First-principles data

With r²SCAN, we obtain for NbCu$_{2}$Ge (space group P4/mmm) an imaginary dielectric function ε$_{2}$ (interband only) at 0.5 eV of 18, an imaginary dielectric function ε$_{2}$ (interband only) at 0.75 eV of 18, an imaginary dielectric function ε$_{2}$ (interband only) at 1 eV of 23, an imaginary dielectric function ε$_{2}$ (interband only) at 1.25 eV of 17, an imaginary dielectric function ε$_{2}$ (interband only) at 1.5 eV of 14 and an imaginary dielectric function ε$_{2}$ (interband only) at 2 eV of 17. Calculations on InNi$_{4}$La$_{2}$Si$_{3}$ (space group P$\bar{4}$m2) with r²SCAN yield an imaginary dielectric function ε$_{2}$ (interband only) at 3 eV of 11 and an imaginary dielectric function ε$_{2}$ (interband only) at 5 eV of 9.0. Calculations on Ga$_{5}$Ir$_{4}$Ru (space group P4/mmm) with r²SCAN yield an imaginary dielectric function ε$_{2}$ (interband only) at 3 eV of 14 and an imaginary dielectric function ε$_{2}$ (interband only) at 5 eV of 7.3. With r²SCAN, we obtain for RhIn$_{2}$S$_{4}$ (space group Imma) an imaginary dielectric function ε$_{2}$ (interband only) at 0.5 eV of 12, an imaginary dielectric function ε$_{2}$ (interband only) at 0.75 eV of 6.8, an imaginary dielectric function ε$_{2}$ (interband only) at 1 eV of 9.5, an imaginary dielectric function ε$_{2}$ (interband only) at 1.25 eV of 9.3, an imaginary dielectric function ε$_{2}$ (interband only) at 1.5 eV of 4.4 and an imaginary dielectric function ε$_{2}$ (interband only) at 2 eV of 3.3. Calculations on AlTa$_{4}$C$_{3}$ MAX phase with r²SCAN yield an imaginary dielectric function ε$_{2}$ (interband only) at 3 eV of 13 and an imaginary dielectric function ε$_{2}$ (interband only) at 5 eV of 10. With r²SCAN, we obtain for AlIn$_{2}$Sc (space group P4/mmm) an imaginary dielectric function ε$_{2}$ (interband only) at 0.5 eV of 13, an imaginary dielectric function ε$_{2}$ (interband only) at 0.75 eV of 13, an imaginary dielectric function ε$_{2}$ (interband only) at 1 eV of 18, an imaginary dielectric function ε$_{2}$ (interband only) at 1.25 eV of 34, an imaginary dielectric function ε$_{2}$ (interband only) at 1.5 eV of 39 and an imaginary dielectric function ε$_{2}$ (interband only) at 2 eV of 39. Calculations on AlCoHf (space group P$\bar{6}$2m) with r²SCAN yield an imaginary dielectric function ε$_{2}$ (interband only) at 0.5 eV of 33, an imaginary dielectric function ε$_{2}$ (interband only) at 0.75 eV of 21, an imaginary dielectric function ε$_{2}$ (interband only) at 1 eV of 23, an imaginary dielectric function ε$_{2}$ (interband only) at 1.25 eV of 21, an imaginary dielectric function ε$_{2}$ (interband only) at 1.5 eV of 29 and an imaginary dielectric function ε$_{2}$ (interband only) at 2 eV of 29. Calculations on Ca3Zn4Sn4 (space group Immm) with r²SCAN yield an imaginary dielectric function ε$_{2}$ (interband only) at 3 eV of 18 and an imaginary dielectric function ε$_{2}$ (interband only) at 5 eV of 5.2. With r²SCAN, we obtain for RhYGe$_{2}$ (space group Immm) an imaginary dielectric function ε$_{2}$ (interband only) at 0.5 eV of 44, an imaginary dielectric function ε$_{2}$ (interband only) at 0.75 eV of 29, an imaginary dielectric function ε$_{2}$ (interband only) at 1 eV of 26, an imaginary dielectric function ε$_{2}$ (interband only) at 1.25 eV of 22, an imaginary dielectric function ε$_{2}$ (interband only) at 1.5 eV of 19 and an imaginary dielectric function ε$_{2}$ (interband only) at 2 eV of 16. With r²SCAN, we obtain for palladium diselenide (PdSe$_{2}$) (space group Pa$\bar{3}$) an imaginary dielectric function ε$_{2}$ (interband only) at 3 eV of 9.0 and an imaginary dielectric function ε$_{2}$ (interband only) at 5 eV of 5.4. With r²SCAN, we obtain for SnGaAg$_{6}$ (space group P4/mmm) an imaginary dielectric function ε$_{2}$ (interband only) at 0.5 eV of 70, an imaginary dielectric function ε$_{2}$ (interband only) at 0.75 eV of 34, an imaginary dielectric function ε$_{2}$ (interband only) at 1 eV of 33, an imaginary dielectric function ε$_{2}$ (interband only) at 1.25 eV of 20, an imaginary dielectric function ε$_{2}$ (interband only) at 1.5 eV of 13 and an imaginary dielectric function ε$_{2}$ (interband only) at 2 eV of 4.3. With r²SCAN, we obtain for Ga$_{2}$RuMgBa (space group P4/mmm) an imaginary dielectric function ε$_{2}$ (interband only) at 0.5 eV of 0.85, an imaginary dielectric function ε$_{2}$ (interband only) at 0.75 eV of 1.5, an imaginary dielectric function ε$_{2}$ (interband only) at 1 eV of 2.0, an imaginary dielectric function ε$_{2}$ (interband only) at 1.25 eV of 3.5, an imaginary dielectric function ε$_{2}$ (interband only) at 1.5 eV of 6.2 and an imaginary dielectric function ε$_{2}$ (interband only) at 2 eV of 9.8. With r²SCAN, we obtain for RhVB$_{3}$ (space group Cmcm) an imaginary dielectric function ε$_{2}$ (interband only) at 0.5 eV of 47, an imaginary dielectric function ε$_{2}$ (interband only) at 0.75 eV of 43, an imaginary dielectric function ε$_{2}$ (interband only) at 1 eV of 40, an imaginary dielectric function ε$_{2}$ (interband only) at 1.25 eV of 33, an imaginary dielectric function ε$_{2}$ (interband only) at 1.5 eV of 25 and an imaginary dielectric function ε$_{2}$ (interband only) at 2 eV of 24. Calculations on Ca3Mg2Sn4 (space group C2/m) with r²SCAN yield an imaginary dielectric function ε$_{2}$ (interband only) at 0.5 eV of 3.8, an imaginary dielectric function ε$_{2}$ (interband only) at 0.75 eV of 7.2, an imaginary dielectric function ε$_{2}$ (interband only) at 1 eV of 10, an imaginary dielectric function ε$_{2}$ (interband only) at 1.25 eV of 12, an imaginary dielectric function ε$_{2}$ (interband only) at 1.5 eV of 15 and an imaginary dielectric function ε$_{2}$ (interband only) at 2 eV of 24. With r²SCAN, we obtain for Sr2MgCu3Sn4 (space group P-4m2) an imaginary dielectric function ε$_{2}$ (interband only) at 0.5 eV of 55, an imaginary dielectric function ε$_{2}$ (interband only) at 0.75 eV of 25, an imaginary dielectric function ε$_{2}$ (interband only) at 1 eV of 18, an imaginary dielectric function ε$_{2}$ (interband only) at 1.25 eV of 17, an imaginary dielectric function ε$_{2}$ (interband only) at 1.5 eV of 14 and an imaginary dielectric function ε$_{2}$ (interband only) at 2 eV of 7.6. Calculations on Bi$_{2}$Ba$_{4}$N (space group I4/mmm) with r2SCAN+rVV10 yield an imaginary dielectric function ε$_{2}$ (interband only) at 0.5 eV of 9.6, an imaginary dielectric function ε$_{2}$ (interband only) at 0.75 eV of 3.2, an imaginary dielectric function ε$_{2}$ (interband only) at 1 eV of 1.0, an imaginary dielectric function ε$_{2}$ (interband only) at 1.25 eV of 0.63, an imaginary dielectric function ε$_{2}$ (interband only) at 1.5 eV of 0.50 and an imaginary dielectric function ε$_{2}$ (interband only) at 2 eV of 3.6. With r²SCAN, we obtain for TiNb2Si6 (space group C222) an imaginary dielectric function ε$_{2}$ (interband only) at 0.5 eV of 39, an imaginary dielectric function ε$_{2}$ (interband only) at 0.75 eV of 22, an imaginary dielectric function ε$_{2}$ (interband only) at 1 eV of 18, an imaginary dielectric function ε$_{2}$ (interband only) at 1.25 eV of 17, an imaginary dielectric function ε$_{2}$ (interband only) at 1.5 eV of 16 and an imaginary dielectric function ε$_{2}$ (interband only) at 2 eV of 17. With r²SCAN, we obtain for PdNi$_{4}$La$_{2}$P$_{3}$ (space group P$\bar{4}$m2) an imaginary dielectric function ε$_{2}$ (interband only) at 0.5 eV of 45, an imaginary dielectric function ε$_{2}$ (interband only) at 0.75 eV of 23, an imaginary dielectric function ε$_{2}$ (interband only) at 1 eV of 19, an imaginary dielectric function ε$_{2}$ (interband only) at 1.25 eV of 19, an imaginary dielectric function ε$_{2}$ (interband only) at 1.5 eV of 24 and an imaginary dielectric function ε$_{2}$ (interband only) at 2 eV of 15. Calculations on OsAcSi$_{2}$ (space group P2$_{1}$/m) with r²SCAN yield an imaginary dielectric function ε$_{2}$ (interband only) at 3 eV of 14 and an imaginary dielectric function ε$_{2}$ (interband only) at 5 eV of 9.7. Calculations on Sn$_{2}$PtCa$_{8}$ (space group C2/m) with r²SCAN yield an imaginary dielectric function ε$_{2}$ (interband only) at 3 eV of 8.1 and an imaginary dielectric function ε$_{2}$ (interband only) at 5 eV of 4.2. Calculations on BiSc6Se2S3 (space group C2/m) with r²SCAN yield an imaginary dielectric function ε$_{2}$ (interband only) at 3 eV of 6.5 and an imaginary dielectric function ε$_{2}$ (interband only) at 5 eV of 6.6. With r²SCAN, we obtain for Mg$_{2}$ScLa (space group P4/mmm) an imaginary dielectric function ε$_{2}$ (interband only) at 3 eV of 6.6 and an imaginary dielectric function ε$_{2}$ (interband only) at 5 eV of 6.2. With r²SCAN, we obtain for Zn$_{2}$AgSc$_{3}$ (space group P4/mmm) an imaginary dielectric function ε$_{2}$ (interband only) at 3 eV of 9.3 and an imaginary dielectric function ε$_{2}$ (interband only) at 5 eV of 7.2. Calculations on GaTaY (space group P4/nmm) with r²SCAN yield an imaginary dielectric function ε$_{2}$ (interband only) at 3 eV of 13 and an imaginary dielectric function ε$_{2}$ (interband only) at 5 eV of 7.0.